optB88-vdW//rev-vdW-DF2 gives RuO4* → RuO3* + O* on Ru(0001) precovered with 11.8 Si/nm² (A = 1.02 nm²) (remark: the same calculation in rev-vdW-DF2 missed its lab check on clean surfaces' barriers; the layer has a lower arrangement that the search missed; the barrier may be too high, as the path starts above the reactants' lowest state; the saddle has no imaginary mode on a rigid slab; the surface itself rearranges; the layer rearranges into a lower form than its reference) a saddle-point energy with respect to the gaseous reactant of -8.31 eV.
r²SCAN+rVV10//rev-vdW-DF2 predicts that H2O* → OH* + H* on Mo(110) precovered with 8.0 O/nm² (A = 1.12 nm²) (remark: the same calculation in rev-vdW-DF2 missed its lab check on clean surfaces' barriers; the barrier may be too high, as the path starts above the reactants' lowest state; any barrier to entering the layer is left out) has a saddle-point energy with respect to the gaseous reactant of -0.13 eV.
RPBE//rev-vdW-DF2 gives NH3* → NH2* + H* on Ir(111) precovered with 13.6 F/nm² (A = 1.03 nm²) (remark: any barrier to entering the layer is left out) a saddle-point energy with respect to the gaseous reactant of 0.16 eV.
rev-vdW-DF2 gives C2H2* dissociation to 2 CH* on Rh(111) pre-covered with 4.0 I atoms/nm² (A = 1.01 nm²) (remark: this method missed its lab check on clean surfaces' barriers; any barrier to entering the layer is left out; only an estimate, as no saddle converged) a saddle-point energy with respect to the gaseous reactant of -1.74 eV.